monoclinic Na3LuSnO5 in C2/m, start: r²SCAN by G₀W₀@r2SCAN => minimum direct band gap E_g (G0W0 on r2SCAN) 5.41 eV, direct QP gap minus fundamental QP gap (G_0W_0 from r2SCAN) 0.11 eV
tetragonal Li2ZnSi4 in I-4, start: r²SCAN by G₀W₀@r2SCAN => minimum direct band gap E_g (G0W0 on r2SCAN) 1.37 eV, direct QP gap minus fundamental QP gap (G_0W_0 from r2SCAN) 0.73 eV